DFT results

Crystal; Case; Theory; Remark; Result
amorphous indium gallium zinc oxide with an atomic ratio of In:Ga:Zn = 1:1:2; "O atom (bonded to 2 In and 2 Zn; 2.04 Å from the defect) at an O vacancy with one H 4.3 Å away (charge -1; as H on metal; the missing O was bonded to 2 In and 2 Zn; the metals nearest to the vacant site are In at 1.7 Å, Zn at 1.9 Å, Zn at 2.0 Å, Zn at 2.6 Å and Zn at 3.3 Å)"; r²SCAN; "such values missed their lab check; a learned potential made the glass; it may ionize in a larger cell; metals trap two of the electrons, and in HSE06 such forms are almost never as stable as charge +1; includes a lasting rearrangement of the glass"; "C_Q (e²qQ/h) of ¹⁷O 1.75 MHz; asymmetry parameter η of the electric field gradient tensor 0.47"
amorphous Ga-Zn-O with Ga:Zn = 5:1; "O atom (bonded to 3 Ga; to 3 Ga and 1 Zn without the defect; 2.61 Å from the defect) at an O vacancy holding two H (charge +2; as one H on metal and a hydroxyl; the missing O was bonded to 3 Ga; nearest metals Ga at 1.6 Å, Ga at 2.6 Å, Ga at 3.0 Å, Ga at 3.3 Å and Ga at 3.3 Å)"; HSE06 on r²SCAN geometries; "such values missed their lab check; a learned potential made the glass"; C_Q (e²qQ/h) of ¹⁷O 5.98 MHz